First-principles data

r2SCAN on HSE06 geometries predicts that hafnium-site barium paired with hafnium-site titanium in monoclinic HfO<sub>2</sub> (charge -1, spin 1/2, about C1 symmetry, nucleus: O with 1 O at 2.04 Å and 3 Hf at 2.11 to 2.23 Å, with the most spin) (remark: this charge is never the stable one) has a ¹⁷O quadrupole coupling constant of -7.78 MHz and a net spin within the atom's Voronoi cell of 0.561 electrons.